Calculated properties

With DFT (PBEsol), we obtain for chalcopyrite As2SiZn in I-42d, No. 122 (external pressure of 1.5 GPa) a lowest Γ-point phonon frequency excluding acoustic modes (imaginary reported as negative) of 69.83 cm-1. Calculations on Ba2O6SSr in Fm-3m, No. 225 with r2SCAN meta-GGA yield a lowest Γ-point phonon frequency excluding acoustic modes (imaginary reported as negative) of 116.3 cm-1, an average high-frequency dielectric constant of 3.845, a long-wavelength index of refraction (isotropic average) of 1.961 and a signed birefringence (n_ε − n_ω) of 0.000.